Computed values

When a Sb substitutional on Sn (next to 3 Ge and 1 Sn) in Ge3Si2Sn3 (space group Pm, #6) (1 out of 12) is calculated with LDA (remark: doubtful), the DOS within ~0.4 eV of EF is 0.157 states/eV per atom. When TaNiSi (space group P-62m) is calculated with HLE17, the DOS within ~0.4 eV of EF is 0.689 states/eV per atom.